crystal  space group  case  theory  remark  result
fcc Rh(111) – a-TaN – fcc Rh(111) junction, a-TaN melt-quenched and about 5 Å thick  -  mean of 3 small samples, listed from the bottom up, close-packed rows parallel, the two leads aligned  DFT-r2SCAN  this method missed its lab check; a learned potential made the glass; it has moments that may be an artifact  rigid-separation work at the weakest cleavage plane 3.71 J m⁻²; relaxed work of separation at the weakest rigid cut 3.40 J m⁻²
C11b WSi2(110) / about 10 Å of melt-quenched TiN / C11b WSi2(110) junction  -  arithmetic mean of 3 small samples, bottom-up order, close-packed directions of the two crystals parallel  DFT-r2SCAN  this method missed its lab check; a learned potential made the glass  rigid-separation work at the weakest cleavage plane 3.26 J m⁻²; relaxed work of separation at the weakest rigid cut 2.31 J m⁻²
C54 TiSi2(001) / about 10 Å of melt-quenched TiN / C54 TiSi2(001) junction  -  mean of 3 small samples, listed from the bottom up, close-packed rows parallel, with a the shortest axis and c the longest  DFT-r2SCAN  this method missed its lab check; a learned potential made the glass  rigid-separation work at the weakest cleavage plane 3.41 J m⁻²
the bcc Mo(110) / about 7 Å of melt-quenched MoO2 / fcc Rh(111) junction  -  the lowest in energy of 3 small samples, listed from the bottom up, matched at 14:15 surface cells, strained by up to 1.7%, each crystal's close-packed rows turned from the last one's by 11°  DFT-PBEsol  the same calculation in r2SCAN missed its lab check; a learned potential made the glass  rigid-separation work at the weakest cleavage plane 1.62 J m⁻²; relaxed work of separation at the weakest rigid cut 0.81 J m⁻²; unrelaxed Wad, lower Mo/MoO2 9.78 J m⁻²; rigid W_sep at the MoO2/upper Rh interface 6.24 J m⁻²
the hcp Ru(0001) / about 10 Å of melt-quenched W2B / hcp Ru(0001) junction  -  the lowest in energy of 3 small samples, listed from the bottom up, close-packed rows parallel  DFT-PBEsol  the same calculation in r2SCAN missed its lab check; a learned potential made the glass; the film has reacted with the leads  rigid-separation work at the weakest cleavage plane 5.76 J m⁻²; relaxed work of separation at the weakest rigid cut 5.38 J m⁻²; unrelaxed Wad, lower Ru/W2B 6.53 J m⁻²; rigid W_sep at the W2B/upper Ru interface 6.14 J m⁻²
melt-quenched TaN interlayer about 5 Å thick between bcc Mo(110) electrodes  -  best of 3 small samples by total energy, bottom/middle/top order, close-packed rows ∥ close-packed rows  RPBE  the same calculation in r2SCAN missed its lab check; a learned potential made the glass; the film has reacted with the leads  rigid-separation work at the weakest cleavage plane 4.98 J m⁻²; relaxed work of separation at the weakest rigid cut 3.85 J m⁻²; unrelaxed Wad, lower Mo/TaN 5.45 J m⁻²; rigid W_sep at the TaN/upper Mo interface 4.98 J m⁻²
fcc Rh(111) – a-Ti3SiN4 – fcc Rh(111) junction, a-Ti3SiN4 melt-quenched and about 10 Å thick  -  lowest-energy of 3 small samples, listed bottom to top, close-packed rows parallel, both leads aligned  DFT-r2SCAN  this method missed its lab check; a learned potential made the glass  rigid-separation work at the weakest cleavage plane 3.71 J m⁻²; relaxed work of separation at the weakest rigid cut 3.48 J m⁻²; unrelaxed Wad, lower Rh/Ti3SiN4 4.37 J m⁻²; rigid W_sep at the Ti3SiN4/upper Rh interface 4.96 J m⁻²
fcc Rh(111) – a-Ta3SiN2 – fcc Rh(111) junction, a-Ta3SiN2 melt-quenched and about 10 Å thick  -  lowest-energy of 3 small samples, listed bottom to top, close-packed rows parallel, both leads aligned  RPBE  the same calculation in r2SCAN missed its lab check; a learned potential made the glass  rigid-separation work at the weakest cleavage plane 2.88 J m⁻²; unrelaxed Wad, lower Rh/Ta3SiN2 4.20 J m⁻²; rigid W_sep at the Ta3SiN2/upper Rh interface 4.85 J m⁻²
hafnium oxide (HfO2)  P2_1/c  cleavage along the (010) plane, isostructural with baddeleyite, a < b < c, beta = 100 deg, cleavage plane between adjacent O layers 0.08 Å apart in the bulk  PBEsol on rescaled r²SCAN geometries  not checked against measurements  ideal work of separation W_sep to create two unrelaxed surfaces 5.97 J m⁻²; σ_max of the rigid traction–separation curve (estimated at the r²SCAN peak position) 45.0 GPa
CsCl-type RuAl(110) / about 10 Å of melt-quenched W2C / CsCl-type RuAl(110) junction  -  best of 3 small samples by total energy, bottom/middle/top order, close-packed rows ∥ close-packed rows  DFT-PBEsol  the same calculation in r2SCAN missed its lab check; a learned potential made the glass  rigid-separation work at the weakest cleavage plane 4.71 J m⁻²; relaxed work of separation at the weakest rigid cut 4.53 J m⁻²; rigid work of separation (between the lower RuAl and the W2C) 5.79 J/m²; rigid work of separation (between the W2C and the upper RuAl) 5.60 J/m²
melt-quenched Ti3SiN4 interlayer about 10 Å thick between bcc W(110) electrodes  -  best of 3 small samples by total energy, bottom/middle/top order, close-packed rows ∥ close-packed rows  RPBE  the same calculation in r2SCAN missed its lab check; a learned potential made the glass  rigid-separation work at the weakest cleavage plane 3.17 J m⁻²; relaxed work of separation at the weakest rigid cut 1.65 J m⁻²; unrelaxed Wad, lower W/Ti3SiN4 5.88 J m⁻²; rigid W_sep at the Ti3SiN4/upper W interface 4.99 J m⁻²
fcc Cu(111) – a-Ta2ON – fcc Cu(111) junction, a-Ta2ON melt-quenched and about 10 Å thick  -  most stable of 3 small samples, bottom-up order, parallel close-packed rows, the two leads twinned  DFT-PBEsol  the same calculation in r2SCAN missed its lab check; a learned potential made the glass  rigid-separation work at the weakest cleavage plane 3.04 J m⁻²; relaxed work of separation at the weakest rigid cut 2.86 J m⁻²; unrelaxed Wad, lower Cu/Ta2ON 3.57 J m⁻²; rigid W_sep at the Ta2ON/upper Cu interface 4.50 J m⁻²